When Li3AlP2 (P-4m2) (temperature: 600, doping: 20) is calculated with r²SCAN, the thermoelectric power factor (PF) along the most favorable axis divided by that of an untextured polycrystal, for holes is 1.35.